Computed values

With r²SCAN on r²SCAN+rVV10 geometries, we obtain for the adsorbed product of the step O-H* + Si(OEt)4 → O-Si(OEt)3* + EtOH on α-cristobalite SiO2(101) surface with 4.9 single silanol groups per nm² (surface concentration Γ = 0.61 nm⁻²) (remark: the product may have lower forms) an adsorbate-induced VL shift vs. the surface before adsorption of -0.47 eV.

With r²SCAN on r²SCAN+rVV10 geometries, we obtain for reacted SiI4 (split into I3Si (on O) and I (with no bond to the surface)) on amorphous Al2O3 surface at a coverage of 7.2 OH per nm² (surface concentration Γ = 0.90 nm⁻²) (remark: one small patch, and a learned potential made the glass; the surface is metastable, as it has a lower form; other products may be lower) an adsorbate-induced VL shift vs. the surface before adsorption of 0.60 eV.

Calculations on intact adsorbed EtOH on Si(100)-2×1 surface saturated with H–Si–Si–OH dimers, all oriented the same way within a row (surface concentration Γ = 0.85 nm⁻²) with r²SCAN on r²SCAN+rVV10 geometries yield an adsorbate-induced VL shift vs. the surface before adsorption of 0.11 eV.

With r²SCAN on r²SCAN+rVV10 geometries, we obtain for intact adsorbed H2O on amorphous InGaZnO4 with 6.9 OH per nm² (coverage 0.86 per nm²) (remark: one small patch, and a learned potential made the glass; the surface is metastable, as it has a lower form) an adsorbate-induced VL shift vs. the surface before adsorption of -0.15 eV.

With r²SCAN on r²SCAN+rVV10 geometries, we obtain for the adsorbed product of the step N-H* + Hf(MeCp)2Me(OMe) → N-Hf(MeCp)2(OMe)* + CH4 on β-Si3N4(0001) termination carrying 6.0 NH2 + 6.0 NH per nm² (surface concentration Γ = 0.67 nm⁻²) (remark: the product may have lower forms) an adsorbate-induced VL shift vs. the surface before adsorption of -0.15 eV.

Calculations on intact adsorbed N2H4 on amorphous HfO2 surface at a coverage of 6.7 OH per nm² (surface concentration Γ = 0.84 nm⁻²) with r²SCAN on r²SCAN+rVV10 geometries (remark: one small patch, and a learned potential made the glass) yield an adsorbate-induced VL shift vs. the surface before adsorption of -0.28 eV.